Simulation summary

Crystal  Symmetry  expt.  Theory  Density [g/cm3]  E_hull (compound itself excluded from the hull) [meV atom⁻¹]  Cohesive energy [eV atom⁻¹]
tetragonal zirconium oxide sulfide  P4/nmm  ZrOS (cubic, P213): density = 4.87 g/cm³  r2SCAN  5.60  29  6.60